Calculated properties

We ran r²SCAN on FrRu2P2 [Amm2] and found that its share of the equilibrium shape on {001} is 72 %. We ran HSE on triclinic ordered Mg1.5Zn7.5GeF20 [P-1] and found that its magnetic moment is 0.00 μB/atom. When monoclinic Tc3Mo2WRbCsSb3Se3 [P21/m] is calculated with HSEsol, the volume is 26.1 Å³/atom. We ran r2SCAN+rVV10 on monoclinic LaSb3Se6 [P21/m] and found that its bulk modulus is 31 GPa. When rhombohedral Fe6Ta5Hf2 [R-3m] is calculated with r²SCAN, the volume is 15.2 Å³/atom. We ran GGA-PBEsol on tetragonal Al4Ce [I4/mmm] and found that its shear modulus is 33 GPa and its Young's modulus is 86 GPa. We ran r²SCAN on a neutral O vacancy in Ba3SrHf4O12 [I4/mmm] and found that its change of the net moment by a vacancy is 0.00 μB. We ran r2SCAN+rVV10 on tetragonal ordered Mg0.5Zn0.5O [I41/amd] and found that its shear modulus is 104 GPa and its Young's modulus is 262 GPa. When the (023) monoclinic Mo7HfN12 surface [Cm] is calculated with r²SCAN, the surface energy is 1.81 J/m2. When triclinic Cs18Br19 [P-1] is calculated with r2SCAN+rVV10, the magnetic moment is 0.00 μB/atom. When trigonal ZrHf2InRb3CsSbO12 [P3m1] is calculated with r²SCAN, the binding energy of a hydrogen-like donor is 46.3 meV, the orbital radius of a hydrogen-like donor is 9.9 Å and the static permittivity that screens a point charge is 15.2. When the (0001) rhombohedral ZnBe8Cu2Pt surface [R3m] is calculated with r²SCAN, the surface energy is 2.04 J/m2.